DFT results

| Crystal | Case | Functional | Remark | Attacked-Ti Bader charge [e] | net Bader charge on the departing O [e] | Bader charge on the N atom of the molecule [e] | Bader charge of the transferred hydrogen [e] |
|---|---|---|---|---|---|---|---|
| amorphous SrTiO3 | reaction Ti-O + NH3 → Ti-NH2 + H-O of one molecule with one Ti-O bond, at one 1.83 Å bond picked as typical, with the attacked Ti bonded to 5 O, and the leaving O to 2 Ti and 2 Sr at angles of 90°, 94° and 129° to the bond, with the molecule beside it, before it reacts | r2SCAN+rVV10 | a learned potential made the glass; other bonds change too | 2.22 | -1.31 | -1.36 | 0.47 |